Sr2IrCd2 (space group C2/m) | r2SCAN+SOC (remark: doubtful: it includes the strain energy of another functional's geometry) | energy of formation: -0.28 eV per atom
Zr3Ir2RhAl3(10-10) (space group P-62m), film thickness 18.3 Å | PBEsol | work function: 4.01 eV
CoNi5 (space group P2/m) | PBEsol+SOC | density of states within about 0.2 eV of the Fermi level: 1.383 states/eV per atom | largest spin moment on one atom: 1.687 μB | largest orbital moment on one atom, in size: 0.071 μB
SrCa2Te3 (space group P-3m1) | HSE06 | calculated widest gap near the Fermi level: 2.354 eV | calculated gap between filled and empty levels: 2.354 eV
ZrNbSe4 (space group P2/m), isolated sheet, 1L | HSE06+D3(BJ) (remark: doubtful) | work function: 5.14 eV
ordered CdSe0.125Te0.875 (space group Pmm2) | HSE06 | onset of strong absorption (10 per μm): 2.801 eV | reflectance at 589 nm: 24.05 % | extinction coefficient at 589 nm: 0.268
Ca3As2P (space group P-62m), Sc on the Ca site (site 2 of 2), 1 in every 18 substituted | HSE06 | substitution energy: 0.12 eV
Sr3Al2MoO9 (space group P-3m1), neutral O vacancy (next to 1 Al and 1 Mo), 45-atom cell | PBEsol | net spin moment of the cell: 2 μB | largest spin moment on one atom: 0.374 μB